Simulation summary

Calculations on the reaction CFCl2I(g) + e⁻ → CFCl2⁺(g) + I⁻(g) + e⁻ with CCSD(T)//ωB97X-D3(BJ) (remark: not checked against measurements) yield a minimum energy thermochemically required for the reaction at 0 K of 7.12 eV.
With PBE0-D3(BJ)//ωB97X-D3(BJ), we obtain for the gas-phase dissociative electron attachment e⁻ + HfCl4(PH3) → HfCl3(PH3)⁻ + Cl (remark: not checked against measurements; a ground state's spin is unsure) a minimum energy thermochemically required for the reaction at 0 K of 3.84 eV.
Calculations on the gas-phase dissociative electron attachment e⁻ + SiH3(dmp) → SiH2(dmp) + H⁻ (dmp: 3-dimethylaminopropyl) with r2SCAN-D4//ωB97X-D3(BJ) (remark: not checked against measurements) yield a minimum energy thermochemically required for the reaction at 0 K of 2.93 eV.
With ωB97M-V//ωB97X-D3(BJ), we obtain for the reaction ZrF4(AsH3)(g) + e⁻ → ZrF3(AsH3)(g) + F⁻(g) (remark: not checked against measurements) a minimum energy thermochemically required for the reaction at 0 K of 3.40 eV.
With PBE0-D3(BJ)//ωB97X-D3(BJ), we obtain for the gas-phase ion-pair formation e⁻ + BCl3(PH3) → BCl3⁻ + PH3⁺ + e⁻ (remark: not checked against measurements) a minimum energy thermochemically required for the reaction at 0 K of 9.47 eV.
Calculations on the gas-phase dissociative ionization e⁻ + ZnMe(CF3) → ZnMe⁺ + CF3 + 2 e⁻ with ωB97M-V//ωB97X-D3(BJ) (remark: not checked against measurements) yield a minimum energy thermochemically required for the reaction at 0 K of 10.54 eV.
Calculations on the gas-phase dissociative ionization e⁻ + SiMe3(NMe2) → SiMe2(NMe2) + CH3⁺ + 2 e⁻ with PBE0-D3(BJ)//ωB97X-D3(BJ) (remark: not checked against measurements) yield a minimum energy thermochemically required for the reaction at 0 K of 13.69 eV.
Calculations on the gas-phase dissociative electron attachment e⁻ + FeCp(OH) → Fe(OH)⁻ + Cp with PBE0-D3(BJ)//ωB97X-D3(BJ) (remark: not checked against measurements) yield a minimum energy thermochemically required for the reaction at 0 K of 2.45 eV.
Calculations on the gas-phase dissociative electron attachment e⁻ + SbH2Ph → SbHPh + H⁻ with B2GP-PLYP-D3(BJ)//ωB97X-D3(BJ) (remark: not checked against measurements) yield a minimum energy thermochemically required for the reaction at 0 K of 2.15 eV.
With PBE0-D3(BJ)//ωB97X-D3(BJ), we obtain for Ir⁺ formation with allyl radical loss by electron impact in the gas phase (e + Ir(C3H5) → Ir⁺ + C3H5 + 2e) (remark: not checked against measurements; includes a large, rough spin-orbit shift; a ground state's spin is unsure) a minimum energy thermochemically required for the reaction at 0 K of 11.86 eV.
Calculations on the reaction AlHBr(g) + e⁻ → AlH⁺(g) + Br⁻(g) + e⁻ with B2GP-PLYP-D3(BJ)//ωB97X-D3(BJ) (remark: not checked against measurements) yield a minimum energy thermochemically required for the reaction at 0 K of 7.87 eV.
With PBE0-D3(BJ)//ωB97X-D3(BJ), we obtain for the gas-phase ion-pair formation e⁻ + GaMe2(dmp) → GaMe2⁻ + dmp⁺ (rearranged) + e⁻ (dmp: 3-dimethylaminopropyl) (remark: not checked against measurements) a minimum energy thermochemically required for the reaction at 0 K of 7.83 eV.